Calculated properties

1. SiMe3(NHSiMe3) adsorbed on Si(100)-(2×1), with one NH2 and one H on each dimer, and every NH2 on the same side of the row, coverage 0.85 × 10¹⁴ cm⁻², molecular state: r²SCAN+rVV10 shortest N-H···N hydrogen bond length, from surface H to acceptor N 2.15 Å, largest change in N-H bond length on adsorption 0.011 Å
2. monoclinic O₂Zr, complex of interstitial H and a native O interstitial, charge -1, atom: Zr with 8 O at 2.07 to 2.34 Å, 2.2 Å from the defect: PBEsol ΔSCF on r²SCAN geometries (remark: such values missed their lab check, which had only other elements) Zr 3d core-level shift (CLS) referenced to the ideal bulk crystal -0.29 eV
3. W_Ti in a-Ti₃₈B₂₅N₃₇, averaged over sites: RPBE on r²SCAN geometries (remark: not checked against measurements; a learned potential made the glass) E_sub with μ_W and μ_Ti set to the bulk elements 2.33 eV
4. quartz (O₂Si) (P3₂21), complex of Ge replacing Si and interstitial H, charge 0, spin 1/2, about C1 symmetry, nucleus: O with 2 Si at 1.61 to 1.62 Å, 2.79 Å from the atom with the most spin: HSE06 (remark: this charge is never the stable one) principal component of A(¹⁷O) with the smallest absolute value -54.6 MHz, ¹⁷O HFC principal value A_ii (second largest in magnitude) -54.8 MHz, oxygen-17 hyperfine interaction tensor eigenvalue farthest from zero -82.0 MHz, core contribution to the ¹⁷O Fermi contact term 6.31 MHz